- the reaction CH3C(C)C(C)CH* → CH2C(C)C(C)CH* + H* on Ru(10-11): optB88-vdW//rev-vdW-DF2 (remark: the same calculation in rev-vdW-DF2 missed its lab check) activation energy from the adsorbed reactant 0.62 eV
- dissociation of adsorbed MoCl into adsorbed Mo and Cl on Mo(110) with 23.2 preadsorbed B atoms per nm², 1.12 nm² cell: rev-vdW-DF2 (remark: this method missed its lab check on clean surfaces' barriers) activation energy from the adsorbed reactant 1.87 eV, Ea,rev (from separately adsorbed products) 0.48 eV, ΔΔE_TS (covered − clean, each vs. gas phase) -0.48 eV